Computed values

* F-43m CdTe (110)/P4_2/mnm SnO2 (100) heterointerface, lattice match 4: r2SCAN+rVV10 with HSE06 band edges valence band offset (CdTe relative to SnO2) 2.53 eV, conduction band offset (CdTe relative to SnO2) 0.966 eV
* Cmc2_1 Sr2Nb2O7 (010)/Amm2 KNbO3 (010) heterointerface: r2SCAN+rVV10 with HSE06 band edges valence band offset (Sr2Nb2O7 relative to KNbO3) -0.0960 eV, conduction band offset (Sr2Nb2O7 relative to KNbO3) 0.666 eV
* F-43m GaAs (100)/P4/nmm BiOCl (001) heterointerface: r2SCAN+rVV10 with HSE06 band edges valence band offset (GaAs relative to BiOCl) 3.60 eV, conduction band offset (GaAs relative to BiOCl) 1.54 eV
* Fm-3m BaF2(111) on P-3m1 CaI2(0001): r2SCAN+rVV10 with HSE06 band edges valence band offset (BaF2 relative to CaI2) -2.01 eV, conduction band offset (BaF2 relative to CaI2) 2.55 eV
* Cmc2_1 Bi2GeO5 (100)/P6_3mc MgTe (11-20) heterointerface: r2SCAN+rVV10 with HSE06 band edges valence band offset (Bi2GeO5 relative to MgTe) -1.90 eV, conduction band offset (Bi2GeO5 relative to MgTe) -1.48 eV
* Pnma BeAl2O4 (101)/P6_3mc ZnO (11-20) heterointerface: r2SCAN+rVV10 with HSE06 band edges valence band offset (BeAl2O4 relative to ZnO) -1.56 eV, conduction band offset (BeAl2O4 relative to ZnO) 4.33 eV
* R3m BaTiO3 (11-20)/P4_2/nmc HfO2 (100) heterointerface: r2SCAN+rVV10 with HSE06 band edges valence band offset (BaTiO3 relative to HfO2) 0.153 eV, conduction band offset (BaTiO3 relative to HfO2) -2.49 eV
* P-3m1 Ge2Sb2Te5 (0001)/R-3m Al4C3 (0001) heterointerface: r2SCAN+rVV10 with HSE06 band edges valence band offset (Ge2Sb2Te5 relative to Al4C3) 0.338 eV, conduction band offset (Ge2Sb2Te5 relative to Al4C3) -1.47 eV
* F-43m InSb (111)A/R-3c Al2O3 (0001) heterointerface: r2SCAN+rVV10 with HSE06 band edges valence band offset (InSb relative to Al2O3) 2.78 eV, conduction band offset (InSb relative to Al2O3) -5.33 eV
* R-3m Ba2PCl (0001)/Fddd RuAl2 (001) heterointerface: r2SCAN+rVV10 with HSE06 band edges valence band offset (Ba2PCl relative to RuAl2) -0.661 eV, conduction band offset (Ba2PCl relative to RuAl2) 0.561 eV
* I4_1/a CaZnF4 (001)/P-3m1 BaMg2As2 (0001) heterointerface: r2SCAN+rVV10 with HSE06 band edges valence band offset (CaZnF4 relative to BaMg2As2) -5.10 eV, conduction band offset (CaZnF4 relative to BaMg2As2) 1.15 eV
* Cmcm Ta3N5 (110)/I4_1/amd TiO2 (112) heterointerface, lattice match 3: r2SCAN+rVV10 with HSE06 band edges valence band offset (Ta3N5 relative to TiO2) 1.90 eV, conduction band offset (Ta3N5 relative to TiO2) 0.539 eV
* F-43m TaRuSb (110)/Pnma GeS (001) heterointerface, lattice match 2: r2SCAN+rVV10 with HSE06 band edges valence band offset (TaRuSb relative to GeS) -0.0180 eV, conduction band offset (TaRuSb relative to GeS) -0.460 eV
* Fm-3m MgS(100) on P63/mmc BN(0001), fit 2: r2SCAN+rVV10 with HSE06 band edges valence band offset (MgS relative to BN) 0.881 eV, conduction band offset (MgS relative to BN) -0.801 eV
* Fm-3m ZrO2 (110)/Ia-3 Sc2O3 (110) heterointerface: r2SCAN+rVV10 with HSE06 band edges valence band offset (ZrO2 relative to Sc2O3) 0.247 eV, conduction band offset (ZrO2 relative to Sc2O3) -0.443 eV
* F-43m NbRuSb (110)/I-42d CuInS2 (110) heterointerface: r2SCAN+rVV10 with HSE06 band edges valence band offset (NbRuSb relative to CuInS2) 0.190 eV, conduction band offset (NbRuSb relative to CuInS2) -0.00539 eV
* R-3m ScAlCO (01-12)/P6_3/mmc MoSe2 (0001) heterointerface: r2SCAN+rVV10 with HSE06 band edges valence band offset (ScAlCO relative to MoSe2) 1.11 eV, conduction band offset (ScAlCO relative to MoSe2) 0.875 eV
* P2/c Lu2WO6(100) on P63mc ZnO(11-20): r2SCAN+rVV10 with HSE06 band edges valence band offset (Lu2WO6 relative to ZnO) -1.73 eV, conduction band offset (Lu2WO6 relative to ZnO) 0.495 eV
* I-42m Cu2CdSiTe4 (001)/F-43m ZnTe (100) heterointerface: r2SCAN+rVV10 with HSE06 band edges valence band offset (Cu2CdSiTe4 relative to ZnTe) -0.332 eV, conduction band offset (Cu2CdSiTe4 relative to ZnTe) -1.23 eV
* P21/c As2Se3(010) on C2/c SrSiO3(11-1): r2SCAN+rVV10 with HSE06 band edges valence band offset (As2Se3 relative to SrSiO3) 2.61 eV, conduction band offset (As2Se3 relative to SrSiO3) -1.89 eV
* P6/mmm Li3N (10-10)/I4_1/a BaWO4 (112) heterointerface: r2SCAN+rVV10 with HSE06 band edges valence band offset (Li3N relative to BaWO4) 4.22 eV, conduction band offset (Li3N relative to BaWO4) 0.00896 eV
* Cmcm AgCuS(010) on Pm-3m LaAlO3(110): r2SCAN+rVV10 with HSE06 band edges valence band offset (AgCuS relative to LaAlO3) 1.50 eV, conduction band offset (AgCuS relative to LaAlO3) -2.24 eV
* P6_3mc GaN (10-10)/P6_3mc ZnO (10-10) heterointerface: r2SCAN+rVV10 with HSE06 band edges valence band offset (GaN relative to ZnO) 0.719 eV, conduction band offset (GaN relative to ZnO) 1.40 eV [experimental value: the interface of GaN with ZnO: valence band offset 0.8 eV (GaN's edge is the higher); the interface of ZnO with GaN: conduction band offset 0.53 eV (in size, (0001) face, sputtered polycrystalline ZnO on GaN(0001), type II, photoemission)]
* I-42d CuInSe2(110) on Fm-3m K2S(110), fit 2: r2SCAN+rVV10 with HSE06 band edges valence band offset (CuInSe2 relative to K2S) 1.05 eV, conduction band offset (CuInSe2 relative to K2S) -1.57 eV
* P2_1/c As2Se3 (010)/F-43m BN (110) heterointerface: r2SCAN+rVV10 with HSE06 band edges valence band offset (As2Se3 relative to BN) 2.00 eV, conduction band offset (As2Se3 relative to BN) -1.83 eV
* P6_3mc InN (10-10)/Pbcn CaNb2O6 (100) heterointerface: r2SCAN+rVV10 with HSE06 band edges valence band offset (InN relative to CaNb2O6) 1.79 eV, conduction band offset (InN relative to CaNb2O6) -2.81 eV
* Pnma Ca2Ge(100) on P63/mmc WSe2(0001): r2SCAN+rVV10 with HSE06 band edges valence band offset (Ca2Ge relative to WSe2) 1.31 eV, conduction band offset (Ca2Ge relative to WSe2) 0.591 eV
* Ia-3 Gd2O3 (110)/Pnma GdAlO3 (001) heterointerface: r2SCAN+rVV10 with HSE06 band edges (remark: 4f levels left out) valence band offset (Gd2O3 relative to GdAlO3) 0.182 eV, conduction band offset (Gd2O3 relative to GdAlO3) -1.26 eV
* R-3m B6P (10-11)/Fm-3m MgO (100) heterointerface: r2SCAN+rVV10 with HSE06 band edges valence band offset (B6P relative to MgO) -0.679 eV, conduction band offset (B6P relative to MgO) -4.17 eV
* I4/mmm Bi2O2Se (103)/P-3m1 CaMg2Sb2 (0001) heterointerface: r2SCAN+rVV10 with HSE06 band edges valence band offset (Bi2O2Se relative to CaMg2Sb2) -1.35 eV, conduction band offset (Bi2O2Se relative to CaMg2Sb2) -1.58 eV
* I4/mmm Sr2ZnN2 (110)/I-42d CuInS2 (101) heterointerface: r2SCAN+rVV10 with HSE06 band edges valence band offset (Sr2ZnN2 relative to CuInS2) -0.387 eV, conduction band offset (Sr2ZnN2 relative to CuInS2) 0.0459 eV
* P4_12_12 TeO2 (101)/Fm-3m GeTe (100) heterointerface: r2SCAN+rVV10 with HSE06 band edges valence band offset (TeO2 relative to GeTe) -3.11 eV, conduction band offset (TeO2 relative to GeTe) 0.730 eV